Computed values

crystal, space group, functional, result
LaYSi, P4/nmm, r2SCAN, "ε″ (interband, 3 eV) 14; ε″ (interband, 5 eV) 7.9"
BaBiO3, C2/m, r2SCAN, "ε″ (interband, 3 eV) 1.4; ε″ (interband, 5 eV) 2.5"
potassium lithium tin telluride K₂Li₂SnTe₄, #42, r2SCAN+rVV10, absolute value of the nuclear quadrupole coupling constant of lithium 0.036 MHz; Li NQR frequency ν_NQR (highest line) 0.020 MHz; Vzz at the Sn nucleus -1.85 ×10²¹ V/m²; electric field gradient asymmetry η at the tin nucleus 0.05
lanthanum nickel gold silicide LaNiAuSi₂, #119, r2SCAN, average Bader volume per La atom 20.4 Å^3; average Bader volume per Ni atom 14.4 Å^3; average Bader volume per Au atom 22.0 Å^3; average Bader volume per Si atom 16.3 Å^3